Simulation summary

crystal, system, theory, remark, result
"F/SiO₂(0001) (α-quartz, F coverage 9.7 nm⁻²)", "etch step (*O)2SiF2 + CF2(g) → (*O)SiF2-CF2-*O (CF2 inserting into the Si-O back bond), supercell cross-section 1.44 nm²", transition-state theory on HSE06-D3(BJ)//r2SCAN+rVV10 with a CCSD(T) cluster correction, r2SCAN+rVV10 missed its lab check on barriers, "log₁₀[r(1 Torr, 25 °C)/s⁻¹] for reaction from the gas phase (r per free site) -17.3; log₁₀[r(1 Torr, 250 °C)/s⁻¹] for reaction from the gas phase (r per free site) -9.7; log₁₀[r(1 Torr, 600 °C)/s⁻¹] for reaction from the gas phase (r per free site) -5.4; common logarithm of the rate coefficient in s⁻¹ for crossing the barrier from the adsorbed state at 25 °C -9.2; common logarithm of the rate coefficient in s⁻¹ for crossing the barrier from the adsorbed state at 250 °C -0.8"
Si(111) with one H bonded to every outermost Si atom, "etch step (*Si)2Si(OH)2 + HF(g) → (*Si)SiF(OH)2 + *SiH (HF breaking the Si-Si back bond; once the site has reacted with 1 H2O), 1.15 nm^2 surface supercell", transition-state theory on RPBE//r2SCAN+rVV10, r2SCAN+rVV10 missed its lab check on barriers, "log10 of the rate of passing over the activation barrier in s⁻¹ per available site, gas reactant at 1 Torr, 25 °C -20.5; log10 of the rate of passing over the activation barrier in s⁻¹ per available site, gas reactant at 1 Torr, 250 °C -10.7; log10 of the rate of passing over the activation barrier in s⁻¹ per available site, gas reactant at 1 Torr, 600 °C -5.4; log10 of the unimolecular rate constant in s⁻¹ at 25 °C, adsorbed state to transition state -14.6; log10 of the unimolecular rate constant in s⁻¹ at 250 °C, adsorbed state to transition state -3.0"
Cl-covered Si(001)-2×1, "reaction SiH4(g) + Cl* → SiH3* + HCl(g) (exchange with a surface group; the two bonds swap partners) at a surface Ge atom next to Ge, 2.36 nm² cell", transition-state theory on HSE06-D3(BJ)//r2SCAN+rVV10, not checked against measurements; other bonds change too, log10 of the gas-surface reaction rate in s⁻¹ per free site at a reactant gas pressure of 1 Torr and 400 °C -7.6; log10 of the gas-surface reaction rate in s⁻¹ per free site at a reactant gas pressure of 1 Torr and 600 °C -5.1; log10 of the gas-surface reaction rate in s⁻¹ per free site at a reactant gas pressure of 1 Torr and 800 °C -3.5; log10 of the gas-surface reaction rate in s⁻¹ per free site at a reactant gas pressure of 1 Torr and 1000 °C -2.4